Crystal & Case & Theory & Remark & Electron barrier with polarization pointing away from the electrode minus that with it pointing toward the electrode [eV] \\
\hline
a shorted capacitor of polar (Pca21) Hf0.5Zr0.5O2 (001) between Ti-ended TiN(111) electrodes & 8 cation planes thick, ordered alloy, rock-salt TiN strained to fit the film, abrupt single-domain model, polarization counted from cubic fluorite, with 1/2 N added for each outermost cation at its top interface, at the top electrode & LDA on r2SCAN+rVV10 geometries & the same calculation in r2SCAN+rVV10 missed its lab check; a band edge is near the Fermi level in r2SCAN+rVV10, so carriers may spill into the film; electrons in the film probably pin an interface's barrier; includes any change in the interface's bonding & 0.80 \\